Simulation summary

With DFT (PBE), we obtain for Cu substituting for Mg (site 2 of 2) in Mg2AlNbO6 [R3] (1 in 8) a net spin moment of the cell of 1 μB and a largest spin moment on one atom of 0.603 μB.
With DFT-LDA, we obtain for Sn at the As position (site 4 of 4) in InAl$_{3}$As$_{4}$ [R3m] (with 6.25% tin) (remark: doubtful: the moment doesn't fit the electron count, so bands are partly filled on this k-mesh) a net spin moment of the cell of 0.555 μB and a largest spin moment on one atom of 0.206 μB.